With HSE06 ΔSCF on r2SCAN+rVV10 geometries, we obtain for a C atom (in a molecule with no bond to the surface; bonded to 2 H and 2 C; one of 2 alike) of intact adsorbed BuNH2 on α-cristobalite SiO2(101) with 2.4 OSiMe3 and 2.4 OH per nm² (coverage 0.61 per nm²) (remark: not checked against measurements; one of several forms of this termination) a core-level C 1s binding-energy shift (relative to C bonded to 2 H and 2 C in gaseous BuNH2, a mean over 2 such atoms) of -0.82 eV.